First-principles data

When Cd2AsCl (space group R3m) (under biaxial strain of +1.2% in the (0001) plane) is calculated with PBEsol, the elastic strain energy is 2.063 meV/atom and the average in-plane stress (tensile positive) is 1.038 GPa.
We ran PBE on SrBiFeMnO6 (space group R3) (under uniaxial strain of -1.5% in the [0001] direction) and found that its mean ε_trans is 0.337 %.
When hexagonal MoP is calculated with PBEsol, the unit-cell edge length a is 3.210 Å, the cell parameter along the c axis is 3.175 Å, the D_calc is 7.441 g/cm³, the mean distance to the closest neighbouring atom is 2.440 Å, the shortest Mo–X distance (X in the first shell) is 2.440 Å and the longest Mo–X distance (X = first-shell neighbor) is 2.440 Å. When MoP (P-6m2) is measured, a = 3.23 Å (hP2) and the density is 7.34 g/cm³.
When GaAlSbAs (space group R3m) is calculated with MACE-MPA-0 (machine-learned potential), the cell volume per atom is 26.4 Å³ per atom.